Calculated properties

1. CaYZn₄ [Immm]: hybrid DFT (HSE06) computed band gap 0.0 eV